Computed values

Calculations on Bi15V16SbO64 (space group I-4m2) with r²SCAN yield a net magnetization of 0.00 μB/atom.

With r2SCAN+rVV10, we obtain for the (001) surface of BiInTe (space group Pnma) an electron affinity (semilocal DFT) of 4.64 eV and a semilocal ionisation potential IP = E_vac − EV of 4.97 eV.

Calculations on NiB31N32 (space group C2) with r2SCAN+rVV10 yield an atomic volume of 9.0 Å3/atom.

Calculations on the strontium iron oxide Sr5Fe5O14 (space group Pmmm) with r²SCAN yield a shear elastic modulus of 87 GPa and an E of 218 GPa.